DFT results

CN6O (space group Pnma), at 2 GPa; MACE-MPA-0+D3(BJ) (machine-learned potential); frequency of the lowest Γ-point optical mode (negative values denote imaginary frequencies) 34.72 cm-1
HfGeAs (space group P4/nmm, no. 129); MACE-MPA-0 (machine-learned potential); average volume per atom 18.4 Å³ per atom